DFT results

formula & symmetry & theory & result & experiment \\
\hline
rock-salt SnP & #225 & r2SCAN meta-GGA & density 5.81 g/cm³; energy above competing phases 57 meV/atom; cohesive energy 3.31 eV/atom; states at Fermi level 0.31 per eV per atom & density = 5.86 g/cm³ (NaCl type, high-pressure phase quenched to ambient, powder X-ray diffraction) \\
AgVOF$_4$ & #14 & optB88-vdW & density 4.49 g/cm³; energy above competing phases -66 meV/atom & - \\